Simulation summary

crystal  case  method  remark  result
hydroxylated anatase TiO2(001), with 4.7 terminal OH per nm²  surface Ti atom (bonded to 5 O, and to O of the adsorbate; 1.5 Å below the adsorbate-free surface's top heavy atom) beside the adsorbed product of the step O-Ti(OMe)3* + H2O → O-Ti(OH)(OMe)2* + MeOH (earlier: Ti(OMe)4 monomer binds at O-H and loses OMe as MeOH), coverage 0.78 per nm²  PBEsol ΔSCF on r²SCAN+rVV10 geometries  its lab check passed, but had no case like this; the real surface's full reconstruction is left out; its calibration, in a metal, may not carry over; the product may have lower forms; less sure for a transition metal in a compound  Ti 2p3/2 binding energy (referenced to the vacuum level of the adsorbate-free surface, calibrated to one measured line) 462.96 eV
TiN(111) with a complete NH monolayer at the would-be N positions  surface Ti atom (bonded to 3 N, and to 2 F of the adsorbate; 0.9 Å above the adsorbate-free surface's top heavy atom) beside reacted SF6 (split into F4S (with no bond to the surface) and 2 × F (on Ti)), coverage 1.08 per nm²  r²SCAN ΔSCF on r²SCAN+rVV10 geometries  its lab check passed, but had no case like this; an idealized termination; its calibration, in a metal, may not carry over; other products may be lower  Ti 2p3/2 core-level binding energy (CLBE, Fermi-level reference, aligned to one measured peak) 456.21 eV